Computed values

DFT-PBEsol gives CoTiGeSi3 (C2) a volume of 13.2 Å³ per atom.